DFT results

CaMg5B4 (P-6m2) by DFT (r2SCAN) -> mass density 2.20 g/cm³, energy above the convex hull of competing phases 116 meV per atom, cohesive energy of the solid 3.66 eV atom⁻¹, density of states at the Fermi energy 0.31 per eV per atom